{"compound": "KCo2In9", "space_group": "P6/mmm", "system": "at 2 GPa", "method": "GGA-PBE", "minimum optical phonon frequency ω_min at the Γ point (imaginary modes negative) [cm⁻¹]": 29.92}
{"compound": "Cs2LiIrC6N6", "space_group": "Fm-3m", "system": "biaxial ε∥ = +2.4%, (001) plane", "method": "GGA-PBEsol", "minimum optical phonon frequency ω_min at the Γ point (imaginary modes negative) [cm⁻¹]": -48.97, "one-third of the trace of the high-frequency dielectric tensor": 2.664, "directionally averaged long-wavelength refractive index": 1.632, "extraordinary minus ordinary refractive index": -0.001}